Calculated properties

Calculations on the reaction [C2H5O]* + Hf(MeCp)2Me(OMe) → Me* + [C2H5O]Hf(MeCp)2(OMe) (Hf(MeCp)2Me(OMe) = methoxo(methyl)bis(methylcyclopentadienyl)hafnium) at a full inhibitor layer of ethanol (bound by EtOH + OH* → C2H5O* + H2O; 5.9 per nm²), less one molecule per cell, on amorphous HfO2 with 6.7 OH per nm² (1.19 nm² cell) with optB88-vdW//r²SCAN+rVV10 (remark: not checked against measurements; one patch of a glass that a learned potential made) yield a reaction energy before product desorption, relative to the separated reactants of -0.97 eV and an energy of the separated products relative to the separated reactants of 0.38 eV.